Calculated properties

Crystal, Space group, System, Theory, Remark, Result
Cu4AuSn, C2, -, r2SCAN meta-GGA, -, Au–neighbour distance averaged over the 12 closest atoms 2.728 Å; Cu–neighbour distance averaged over the 12 closest atoms 2.720 Å
Ti5Ru6As, Immm, "(001) surface, 19.3 Å film", HSE06 hybrid DFT, -, workfunction 4.68 eV
stannite SnHgCu2Se4, "I-42m, no. 121", "Pd substituting for Cu (PdCu), 1/8 substitution", r2SCAN meta-GGA, -, lattice parameter a 5.856 Å; c-axis length 11.61 Å; avg. dopant–NN distance (4 neighbors) 2.493 Å; volume change per atom 0.764 %
SrGeN2, "P21/c, no. 14", "(001) surface, 13.1 Å thin film", HSE12s+SOC, -, conduction band minimum below the vacuum level 1.29 eV
Si2Se, -, "neutral Se-on-Si antisite defect (SeSi) (next to 2 Se and 2 Si) in a sheet, supercell of 24 atoms", r2SCAN meta-GGA, doubtful, IP 4.94 eV
YPo, Fm-3m, "(10-10) surface, 7.6 Å film", r²SCAN+D3(BJ)-ATM+SOC, -, workfunction 3.53 eV
In3Sc2YN6, "Pmm2, no. 25", "Cd substituting for In (CdIn) (site 1 of 3), 1/6 substitution", r²SCAN+SOC, -, energy of substitution 1.79 eV
AlPd, "P213, no. 198", -, vdW-DF-cx, -, density of states within about 0.4 eV of the Fermi energy 0.274 states/eV per atom
FrRb2Br3, P-3m1, "neutral Fr vacancy, 24-atom cell", DD-RSH-CAM, -, total magnetic moment per cell 1 μ_B; maximum site-projected spin moment 0.160 μ_B
Co2Fe3CrY2C2, "Fmmm, no. 69", -, HSE06 hybrid DFT, doubtful: the cell isn't fully relaxed, density of states within about 0.4 eV of the Fermi energy 0.290 states/eV per atom; spin polarization near the Fermi level -47.71 %; maximum site-projected spin moment 2.943 μ_B; YFe2CoC–YCr2CoC mixing energy (P4/mmm endmembers as reference) 26.55 meV/atom
ordered SnS1.8Se0.2, "P3m1, no. 156", "In substituting for Sn (InSn) (site 5 of 5), 1/15 substitution", r²SCAN+D3(BJ), -, lattice parameter a 3.674 Å; avg. dopant–NN distance (6 neighbors) 2.618 Å; volume change per atom -0.307 %
InNaK2Br4, "P2/m, no. 10", "Pb substituting for Na (PbNa), 1/4 substitution", HSE06 hybrid DFT, -, computed widest band gap in the vicinity of the Fermi level 2.013 eV; computed HOMO-LUMO gap 1.292 eV; total magnetic moment per cell 1 μ_B; maximum site-projected spin moment 0.411 μ_B
Hf4InC2As, P-6m2, -, r2SCAN meta-GGA, -, E_form -0.98 eV/atom
NbTi5C2N4, "P3m1, no. 156", "neutral missing N atom (VN) (site 2 of 4), 48-atom supercell, referenced to the pure elements", PET-OMAD-S (machine-learned potential), -, energy of formation 1.91 eV
L10 AuCu, P4/mmm, "In substituting for Au, 1 in 16", PET-OMAD-S (machine-learned potential), doubtful: it relaxed to a cell whose proportions differ from the given one's by over 8%, energy of substitution 0.07 eV
ZnLiRbO2, "C2/m, no. 12", "(110) surface, 12.7 Å thin film", HSE06 hybrid DFT, -, computed energy band gap 2.91 eV
Cr5Co, Cmmm, "(100) surface, 7.9 Å film", DFT (PBEsol), doubtful, workfunction 4.98 eV
PdBa6N, "C2/m, no. 12", -, HSE06 hybrid DFT, -, density of states within about 0.4 eV of the Fermi energy 0.804 states/eV per atom
HfCo2Si2, "I4/mmm, no. 139", "Fe substituting for Co (FeCo), 1/10 substitution", r²SCAN+rVV10, -, density of states within about 0.4 eV of the Fermi energy 0.457 states/eV per atom
TaHf2Se3Te3, "Cm, no. 8", "two-dimensional structure, 1L nanosheet", DFT-LDA, -, workfunction 4.95 eV
Pb2SBr2, "Cmcm, no. 63", "two-dimensional structure, 1L nanosheet", MACE-MPA-0 (machine-learned potential), doubtful: it includes the strain energy of another functional's geometry, E_form -0.82 eV/atom
Y2FeRu3As2P2, C2, -, PBEsol+DMFT, -, long-time d-shell moment in the paramagnet (maximum over sites) 0.280 μ_B; max. d-shell μ_inst 1.698 μ_B; quasiparticle mass enhancement factor m*/mb 1.155
MnFeB2, Amm2, "(010) surface, 7.2 Å film", DFT (PBEsol), -, net magnetization 0.85 μB/atom
ordered PbS0.75Te0.25, "Cm, no. 8", "neutral H interstitial (H_i), 32-atom supercell, referenced to the pure elements", r²SCAN+rVV10, -, energy of formation 1.03 eV
Mn3CuLa2Ge4, "P-4m2, no. 115", "neutral La-on-Mn antisite defect (LaMn) (site 1 of 3), supercell of 30 atoms", DFT (PBEsol), -, density of states within about 0.4 eV of the Fermi energy 0.655 states/eV per atom; spin polarization near the Fermi level -16.12 %; total magnetic moment per cell 20.41 μ_B; maximum site-projected spin moment 3.063 μ_B
ordered In0.4Al0.6Sb, "Imm2, no. 44", "(010) surface, 11.1 Å thin film", DFT (PBEsol), -, surface energy per unit area 0.47 J/m²
GaMn4Hf5, "P4/mmm, no. 123", "(110) surface, 6.7 Å thin film", MACE-MPA-0 (machine-learned potential), -, surface energy per unit area 1.88 J/m²
CaRh6As4, P-6m2, "Sn substituting for As (9-fold site), 1 in 12", DFT (PBEsol), -, energy of substitution 0.59 eV
Co4Cr, "I4/m, no. 87", "(001) surface, 3.4 Å thin film", HSE06 hybrid DFT, "doubtful: the cells may be in different spin or electronic states, so their differences needn't come from the stated change", workfunction 4.31 eV
LuB2C, "Pbam, no. 55", "neutral missing Lu atom (VLu), 32-atom supercell, referenced to the pure elements", MS0, doubtful: it includes the strain energy of another functional's geometry, energy of formation 3.64 eV
ThNa2F6, "P-31m, no. 162", "(11-20) surface, 8.4 Å thin film", HSE06 hybrid DFT, -, computed energy band gap 7.27 eV
AlGa3In4Se8, "P-42m, no. 111", "neutral missing Se atom (VSe) (next to 1 Al and 1 Ga), supercell of 32 atoms", HSE06 hybrid DFT, -, density of states within about 0.4 eV of the Fermi energy 0.111 states/eV per atom